triclinic C30H36Br2N2O4 (space group P-1), pressurized to 0.5 GPa by optB88-vdW (remark: doubtful) -> hole effective mass m_h* harmonically averaged over directions 3.190 m_0
triclinic C4H5N3Se5 (space group P-1) by rVV10 (remark: doubtful: the cell isn't fully relaxed) -> hole effective mass m_h* harmonically averaged over directions 1.340 m_0
orthorhombic Ga2B4N3As3 (space group Amm2) by r2SCAN+D3(BJ) -> hole effective mass m_h* harmonically averaged over directions 0.465 m_0
monoclinic strontium scandate (SrSc2O4) (space group C2/m) by r2SCAN meta-GGA (remark: doubtful) -> hole effective mass m_h* harmonically averaged over directions 3.094 m_0
orthorhombic silver(I) dicyanamide (AgC2N3) (space group Pnma), under biaxial strain of +1.2% in the (100) plane by r2SCAN meta-GGA -> hole effective mass m_h* harmonically averaged over directions 1.236 m_0, total energy per atom referenced to zero strain -0.088 meV/atom, average in-plane normal stress (+ tensile, − compressive) 0.251 GPa
trigonal CsLaCdCl6 (space group P312) by DFT (PBEsol) (remark: doubtful) -> hole effective mass m_h* harmonically averaged over directions 5.390 m_0
triclinic C16H24B2P2 (space group P-1), pressurized to 2 GPa by mBEEF -> hole effective mass m_h* harmonically averaged over directions 1.773 m_0
tetragonal carbon diselenide (CSe2) (space group P4_2/mnm), pressurized to 6 GPa by GLLB-SC (remark: doubtful) -> hole effective mass m_h* harmonically averaged over directions 0.448 m_0
monoclinic ordered IrSnSe0.5S0.5 (space group Pc), under biaxial strain of -1.2% in the (010) plane by HSE06 hybrid DFT (remark: doubtful) -> hole effective mass m_h* harmonically averaged over directions 0.331 m_0
Zr2NbVO8F2 (space group Cm) by DFT (PBEsol) (remark: doubtful) -> hole effective mass m_h* harmonically averaged over directions 6.265 m_0
orthorhombic Ba2MgBi2 (space group Cmc2_1), -2.4% [010] uniaxial strain by r2SCAN meta-GGA -> hole effective mass m_h* harmonically averaged over directions 0.286 m_0, total energy per atom referenced to zero strain 2.658 meV/atom, axial stress under uniaxial loading (tensile positive) -0.830 GPa
cubic monocalcium silicate perovskite by WC -> hole effective mass m_h* harmonically averaged over directions 0.873 m_0